Computed values

| compound | symmetry | system | theory | κL along a in a single 100 nm grain [W/mK] | lattice thermal conductivity along the b axis within a single 100 nm grain [W/mK] | c-axis κph within one 100 nm crystallite [W/mK] |
|---|---|---|---|---|---|---|
| CdAs₂ (cadmium diarsenide) | P4₁2₁2 | absolute temperature 300 K | r²SCAN+rVV10 | 1.8 | 1.8 | 1.6 |